Calculated properties

compound, space group, system, functional, "calculated direct gap E_g,dir [eV]"
MgCd4SeTe4, No. 44, at the lattice parameters of MgZn4SeTe4, r²SCAN, 1.778
ordered ZnS0.75Te0.25, No. 115, -, HSE, 2.193